a fit to the RPA's screening (on r2SCAN's bands) predicts that LiMgAlH6 [P321] has a range-separation parameter of 1.19 Å⁻¹.